DFT results

Compound  Symmetry  System  Functional  Remark  Result
aqueous-phase [Au(CH<sub>3</sub>N<sub>5</sub>)(OH)<sub>2</sub>(H<sub>2</sub>O)]+  -  square planar, singlet, ligand bound by 1 ring N, protonated at ring N; ligand, in any protonation state: 5-aminotetrazolate  B3LYP-D4/C-PCM with no outer waters  -  O–H bond length of the H with the most positive partial charge 0.977 Å; zero-point vibrational energy (ZPVE) 311.8 kJ/mol; Au coordination number 4
amorphous indium gallium zinc oxide with an atomic ratio of In:Ga:Zn = 2:1:3  -  O atom (neighbours In at 2.03 Å (which has 6 O), In at 2.19 Å (6 O), In at 2.20 Å (6 O), In at 2.35 Å (5 O)), non-defective cell, melt-quench realization 2, spectrum broadened by 1 eV, photon energies calibrated using the experimental ZnO peak  LAK with a full core hole on r²SCAN geometries  such values missed their lab check; a learned potential made the glass  oxygen K-edge XAS onset (0.25 Mb cross-section threshold) 531.63 eV; O K-edge XAS centroid (528–548 eV) 538.29 eV; oxygen K-edge absorption peak energy (1st of 3 peaks) 533.2 eV; energy of the 2nd of 3 peaks in the O K-edge XANES 536.8 eV; E<sub>peak</sub> (O K-edge absorption, peak 3 of 3) 540.3 eV
quartz (silicon(IV) oxide)  P3<sub>2</sub>21, #154  F<sub>O</sub>-Vac<sub>O</sub>, overall spin moment 0 μB when the defect charge is +3, 1 μB when it is +2, metastable arrangement when it is +2  HSE06  one charge is never the lowest (negative U); the pair isn't bound at some charges; an unsure charge correction; such energies were too low in their lab check  vertical photoionization energy for electron emission from charge state +2 6.87 eV; classical (Franck-Condon) emission energy for radiative hole capture at charge +2 0.95 eV
titanium disilicide (TiSi<sub>2</sub>)  Cmcm, #63  free-standing 1.82 nm thick (110) film, [001] transport at 300 K, 32-atomic-layer slab with two Si-terminated surfaces, each cleaved 0.40 Å above the underlying Si layer  PBEsol on rescaled r²SCAN geometries  not checked against measurements  ballistic conductance per unit width 6.27 G₀/nm; ballistic electrical conductance divided by cross-section area 0.268 ×10¹⁵ S/m²; ballistic conductance per unit area relative to bulk 0.700; conductivity normalised by its bulk value at the same constant τ 0.392
SiO2 on 4H-SiC(1-100)  -  C atom (bonded to 3 Si at 1.78 to 1.79 Å; 3.4 Å from the defect's centre; 1.2 Å into the 4H-SiC from the interface) at interstitial C (charge -1; spin moment 1 μB; 1.2 Å into the amorphous SiO2 from the interface) in a stack  PBEsol ΔSCF on HSE06 geometries  atoms' shifts narrowly missed their lab check; one small model of the interface; the mean of any spin-split line  change in the same atom's C 1s binding energy on introducing the defect -3.60 eV
amorphous InGaZnO4 (cooled at 3 K/ps)  -  O atom (bonded to 1 In, 1 Ga and 1 Zn; 3.19 Å from the defect) at an O vacancy with one H 2.9 Å away (charge -1; as H on metal; the missing O was bonded to 3 In; the metals nearest to the vacant site are In at 1.9 Å, In at 1.9 Å, In at 2.0 Å, Zn at 2.9 Å and Ga at 3.5 Å)  r²SCAN  not checked against measurements; a learned potential made the glass; metals trap two of the electrons, and in HSE06 such forms are almost never as stable as charge +1; includes a lasting rearrangement of the glass; without the cell's charged background, about 0.2 eV higher per unit of positive charge; with the core hole its sign may differ  initial-state O 1s core-level binding energy shift relative to the O average in the defect-free film -0.27 eV; change in the atom's initial-state O 1s binding energy on introducing the defect 0.09 eV
the reaction Hf(N(CH3)2)3(NH2)* → Hf(N(CH3)2)3(NH)* + H* on Hf/N-terminated HfN(100)  -  -  rev-vdW-DF2  this method puts whole depositions too far uphill  reaction energy at infinite separation of the adsorbed species -0.39 eV
amorphous indium gallium zinc oxide with an atomic ratio of In:Ga:Zn = 3:2:1  -  O atom (bonded to 3 In and 1 Ga at 1.91 to 2.45 Å), quenched sample no. 7, free of defects  r²SCAN with semicore states  such values missed their lab check; a learned potential made the glass; the sign means little, as η is near 1  C_Q (e²qQ/h) of ¹⁷O -4.01 MHz
β-Si3N4(0001) with 6.0 NH2 and 6.0 NH per nm²  -  band of the rock of CH3 bonded to Si (mixed with the Si-N stretch of NH2 bonded to Si; the highest in wavenumber of 3 such; 3 modes per cell) at the reacting site after the step N-H* + SiMe3Cl → N-SiMe3* + HCl, 1.5 nm² cell  PBEsol  not checked against measurements; the product may have lower forms  integrated IR absorption intensity per cell, polarised along the surface normal 34 km/mol
monoclinic ZrO2  P21/c  F on O's site next to Ga on Zr's site, charge -1, spin 1/2, on the O site with 3 Zr at a mean 2.09 Å, about C1 symmetry, nucleus: O with 3 Zr at 2.10 to 2.20 Å and 1 Ga at 2.27 Å, 2.27 Å from the atom with the most spin  HSE06  this charge is never the stable one; the sign means little, as η is near 1  ¹⁷O quadrupole coupling constant 0.61 MHz; η<sub>EFG</sub> 0.97
fluorinated α-Al<sub>2</sub>O<sub>3</sub>(0001) with 10.2 F/nm²  -  reaction Al(CF3COO)3* → Al vacancy + Al(CF3COO)3(g) at a top Al atom (originally bonded to 3 F and 3 O), restructured surface, 1.37 nm² supercell  r²SCAN+rVV10  not checked against measurements; a state may be metastable; the surface has many rebuilt forms, and lower ones may exist  energy cost of releasing the etch product from the surface into the gas phase 5.86 eV
hydroxylated m-HfO<sub>2</sub>(-111) surface with 2.3 nm⁻² terminal and 2.3 nm⁻² bridging OH  -  reaction O-H* + SiH(NMe2)3 → O-SiH(NMe2)2* + HNMe2 (first ligand exchange), in-plane supercell area of 1.31 nm²  r²SCAN+rVV10  this method missed its lab check on barriers; a higher saddle may lie on the way; includes a rearrangement after desorption  overall activation energy (maximum energy increase from any state to any later state, including desorption) 0.44 eV
ligand-release step Mo((CH<sub>3</sub>)<sub>3</sub>CN)2(N(CH<sub>3</sub>)<sub>2</sub>)2_ads → Mo((CH<sub>3</sub>)<sub>3</sub>CN)2(N(CH<sub>3</sub>)<sub>2</sub>)_ads + N(CH<sub>3</sub>)<sub>2</sub>_ads on Al-precovered Mo(110) (14.3 Al per nm²)  -  in-plane cell area 1.75 nm²  rev-vdW-DF2  this method missed its lab check on clean surfaces' barriers  activation energy from the adsorbed reactant 0.21 eV; saddle-point energy with respect to the gaseous reactant -1.86 eV; TS energy shift, covered minus clean surface, gas-referenced 2.10 eV
zirconium(III) nitride (ZrN)  Fm-3m, #225  (110)[1-10] shear with a fixed superimposed hydrostatic pressure of 4 GPa, other stresses relaxed to their hydrostatic values, stress and strain in excess of the hydrostatic preload  r²SCAN  past the first instability in r2SCAN  d(Zr–N) of the most stretched bond at shear strain γ = 14% 2.483 Å; d(Zr–N) of the most stretched bond at shear strain γ = 17.5% 2.545 Å; d(Zr–N) of the most stretched bond at shear strain γ = 21% 2.610 Å; d(Zr–N) of the most stretched bond at shear strain γ = 24.5% 2.678 Å
amorphous Ga-Zn mixed oxide with a molar Ga-to-Zn ratio of 5:1  -  O atom (bonded to 3 Ga at 1.83 to 1.93 Å), quenched sample no. 3, free of defects  r²SCAN with semicore states  such values missed their lab check; a learned potential made the glass  C_Q (e²qQ/h) of ¹⁷O 5.69 MHz
polar orthorhombic (Pca21) Hf0.5Zr0.5O2 with Ti on 12.5% of the cation sites  -  (001) film at 0% biaxial strain, one quasi-random Hf14Zr14Ti4O64 cell, uniform polarization reversal with the polar and spacer layers swapping roles  HSE06 on r²SCAN+rVV10 geometries  -  theoretical bandgap (at the transition state) 4.8 eV